| Formula | Space group | Case | Method | Remark | Result |
|---|---|---|---|---|---|
| triclinic Rb10K9In(N3)20 | P1 | - | HSE | - | calculated Eg (with SOC) 4.51 eV |
| trigonal LiSr3YMg7N8 | P3m1 | - | r²SCAN | - | crystallographic density Dx 3.86 g/cm^3; energy relative to competing phases 44 meV per atom; atomisation energy per atom 3.99 eV/atom |
| Fe5Zn3Sb | I4/m | - | r²SCAN | - | maximum magnetic moment on an individual atom 2.86 μ_B; spontaneous magnetization 1.20 T; magnitude of the spin polarisation P at the Fermi energy 33 %; E(lowest non-FM order) − E(FM) 5 meV per magnetic atom |
| monoclinic K3Gd3O5NH | C2/m | - | r²SCAN | - | mean atomic volume 15.8 A^3/atom |
| tetragonal Hf3TiPo2 | P4mm | - | r2SCAN+D4 | - | maximum magnetic moment on an individual atom 0.23 μ_B; spontaneous magnetization 0.00 T; magnitude of the spin polarisation P at the Fermi energy 14 % |
| triclinic Mg9Ni6Ga4O21 | P-1 | - | HSE | the magnetic order is undecided | total magnetic moment per atom 0.10 μB/atom |
| hexagonal NaSc2Al7C7 | P-6m2 | (0001) surface plane | r²SCAN | - | VBM depth below vacuum 1.76 eV |
| orthorhombic Mn5Ge | Cmmm | - | r²SCAN | the magnetic order is undecided | total magnetic moment per atom 0.40 μB/atom |
| tetragonal La4AlTe3 | I4/mmm | - | r²SCAN | - | bulk modulus B 53 GPa |
| monoclinic B2S3 (boron sulfide) | Cc | - | r²SCAN | - | bulk modulus B 86 GPa |
| orthorhombic LaPS | Pnma | - | HSE | - | calculated Eg (direct) 1.28 eV; calculated Eg (with SOC) 0.76 eV |
| tetragonal KLaVO4 | P4/nmm | - | HSE | - | calculated E_gap 2.94 eV |
| Zr2Ni2Sn | P42/mnm | (112) surface, no spin | r²SCAN | - | surface energy per unit area 1.80 J/m^2 |
| BiICl4 | C2/c | (010) surface | r2SCAN+D4 | - | surface energy per unit area 0.05 J/m^2 |
| tetragonal Nb4Ru4Si7 | I4/mmm | - | r²SCAN | - | E_f -0.62 eV/atom |
| trigonal Ni4TiGeRe4Te2O28 | P312 | (0001) surface plane | r2SCAN+U+rVV10 | - | IE (semilocal DFT) 9.21 eV; χ (semilocal DFT) 6.41 eV |
| hexagonal Zr3Ta2Si3C | P63/mcm | (11-22) surface plane | r²SCAN | - | surface energy per unit area 2.40 J/m^2 |
| tetragonal Y2Ag2In | P4/mbm | - | r²SCAN | - | total magnetic moment per atom 0.00 μB/atom |
| tetragonal SrTiN2 | P4/nmm | (001) surface plane | r2SCAN+rVV10 | - | VBM depth below vacuum 2.72 eV |
| trigonal PbMn2O6 | P-31m | - | r2SCAN+rVV10 | - | bulk modulus B 190 GPa |
| rhombohedral Zr3Fe5Co3Al | R3m | - | r²SCAN | - | total magnetic moment per atom 1.09 μB/atom |
| hexagonal ErPt3Ga2 | P63/mmc | (0001) surface plane | RPBE | on (0001), nearest to Ga and Pt | RPBE activation energy for CO2 dissociation from the gas phase 1.74 eV; RPBE energy of CO2 fragments coadsorbed on neighboring sites 1.25 eV; DFT-RPBE transition state energy for dissociative chemisorption of CO2 1.74 eV |
| rhombohedral SrLaPTe | R3m | (11-20) surface plane | RPBE | on (11−20), next to La, P and Sr | RPBE energy of H2 fragments coadsorbed on neighboring sites -0.29 eV |
| rhombohedral GaSiTe | R-3m | - | r2SCAN+rVV10 | - | E_f -0.25 eV/atom |
| monoclinic Co2As2O5 | C2 | - | r2SCAN+U | - | shear modulus 7 GPa; Young's modulus 17 GPa |
| monoclinic Si3AsP2 | C2/m | - | HSE | - | E_f -0.16 eV/atom |
| tetragonal Mn3Pd6Pb | P4/mmm | - | r²SCAN | - | mean atomic volume 15.6 A^3/atom |
| KGdSnO4 | P-421m | - | r²SCAN | - | shear modulus 37 GPa; Young's modulus 98 GPa |
| monoclinic NaV8S10 | Pm | - | r²SCAN | the magnetic order is undecided | maximum magnetic moment on an individual atom 2.17 μ_B; spontaneous magnetization 0.04 T; magnitude of the spin polarisation P at the Fermi energy 67 % |
| monoclinic CuTiRuO6 | Pc | - | r²SCAN | - | mean atomic volume 10.1 A^3/atom |
| orthorhombic Cu27Se16 | Pmm2 | - | r²SCAN | - | crystallographic density Dx 6.81 g/cm^3; energy relative to competing phases 25 meV per atom; atomisation energy per atom 3.54 eV/atom; Fermi-level density of states 0.63 per eV per atom |
| trigonal PdTe3 | P-3m1 | (0001) surface plane | r2SCAN+rVV10 | - | E_vac − EF 4.87 eV |